DFT results

r2SCAN gives the 99Ru Mössbauer spectrum of Ta11Ru in Immm an isomer shift against Ru metal (Ru) of -0.01 mm/s, a quadrupole coupling (Ru) of -0.05 mm/s, a field gradient Vzz (Ru) of -0.61 ×10²¹ V/m² and a field gradient's asymmetry (Ru) of 0.53.